PET-OMat-S (machine-learned potential) run on Co4CrGa3 in P4/mmm finished: frequency of the lowest Γ-point optical mode (negative values denote imaginary frequencies) = 95.41 cm^-1